Computed values

bcc-Mo Σ5 (001) twist grain boundary containing Mn, substituting for Mo, 1.01 solute atoms per nm²; DFT (r2SCAN); shortest Mn–Mo interatomic distance 2.47 Å; Bader charge on the manganese solute 0.03 e; dilation normal to the GB plane relative to the clean GB -0.03 Å